c-boron nitride(110) surface, 5.1 Å film; DFT-PBEsol; ionization energy 6.5 eV
AuCuSn2 [Pnnm, orthorhombic]; DFT-PBE; ΔE_f -0.1 eV/atom
WMoS4 [Pm], sheet, 1 layer; PET-OMat-S (machine-learned potential) (remark: doubtful: it includes the strain energy of another functional's geometry); ΔE_f -0.9 eV/atom
IGZO(11-20) surface [R3m, rhombohedral], 6.7 Å film; DFT-PBEsol; ionization energy 6.5 eV
beta-zirconium monosilicide(010) surface [Cmcm, orthorhombic], 19.8 Å film; DFT-PBEsol; nearest-neighbor distance averaged over all atoms 2.611 angstrom; slab thickness d between the centres of the outermost atoms 17.34 angstrom; minimum interatomic distance 2.439 angstrom
NaBiF4 [R-3m]; SevenNet-0 (machine-learned potential); C44 20.95 GPa
B3P2N [Cmc21, orthorhombic], O_P center, 1 in 16; DFT-PBEsol; lattice constant a 8.882 angstrom; lattice constant b 5.177 angstrom; c-axis lattice parameter 4.859 angstrom; average of the 4 shortest interatomic distances from the doping site 1.862 angstrom; relative change in mean atomic volume -1.363 %
In2GaAlN4 [P21, monoclinic], Zn_Ga center, 1 in 4; DFT-PBE (remark: doubtful: it includes the strain energy of another functional's geometry); substitutional energy 1.9 eV
HfZr2TiSi8 [Cm, monoclinic], neutral Vac_Zr center (site 2 of 2), 36-atom cell; DFT (LDA); DOS near E_F (about ±0.4 eV) 0.247 states/eV per atom
Co4HfZrSi4 [Cmmm, orthorhombic]; SevenNet-0 (machine-learned potential); bulk elastic modulus 174 GPa
Al2NP [Cm], Ge substituting for P, under -2.25% of biaxial strain in the (10-10) plane (on the ordered crystal's own axes), 1 in 8; PBEsol+D3(BJ) (remark: doubtful); cell spin magnetic moment 0.336 Bohr magnetons; maximum site-projected spin moment 0.065 Bohr magnetons
AgCuIn4 [I422, tetragonal]; DFT (r2SCAN); lattice constant a 6.789 angstrom; c-axis lattice parameter 5.472 angstrom; mass density 8.306 g cm⁻³; nearest-neighbor distance averaged over all atoms 2.845 angstrom; mean interatomic distance between silver and its 10 nearest neighbouring atoms 2.867 angstrom
BiSb3S6, sheet; DFT-PBE; theoretical bandgap 1.2 eV
AuIn2Sn2 [Fmm2], (010) surface, 9.7 Å film; DFT-PBEsol; specific surface energy 0.4 J/m²
Zr4PtPd3Si3Ge [Pm, monoclinic]; DFT-PBE; average volume per atom 17 Å3/atom
FeCoB2 [Pmn21], (100) surface, 7.5 Å film; WC (remark: doubtful: it includes the strain energy of another functional's geometry); specific surface energy 3.5 J/m²
MoCoSi [F-43m, cubic]; SCAN; net magnetization 0.3 μB/atom
ordered Ga0.5Al0.5As [C2, monoclinic]; PBE0@PBE; theoretical bandgap 2.2 eV
ferrous chloride [R-3m, rhombohedral]; DFT-PBE; DOS near E_F (about ±0.2 eV) 0.758 states/eV per atom; average band velocity magnitude at E_F 1.642 10⁵ m/s; spin polarization around the Fermi energy -100 %; maximum site-projected spin moment 3.534 Bohr magnetons; vs experiment: ordered moment 4.4 μB (hexagonal, for Fe, neutron diffraction)
ordered Al0.25Ga0.75N(010) surface [Cm, monoclinic], 7.9 Å film; DFT-PBE (remark: doubtful: it includes the strain energy of another functional's geometry); specific surface energy 1.8 J/m²
NbW [Pm, monoclinic]; DFT-PBE; average volume per atom 17 Å3/atom
strontium iodide(100) surface [Pnma, orthorhombic], 18.9 Å film; PBE+D3; ionization energy 6.3 eV
L10 NiMn; DFT-PBEsol; DOS near E_F (about ±0.4 eV) 0.690 states/eV per atom; spin polarization around the Fermi energy -40.58 %; maximum site-projected spin moment 3.448 Bohr magnetons
LuLaTe6, Se_Te center (next to 1 La and 4 Lu) in a sheet, under +2.4% of biaxial strain in its plane, 4.17% Se; DFT-PBEsol; DOS near E_F (about ±0.4 eV) 0.310 states/eV per atom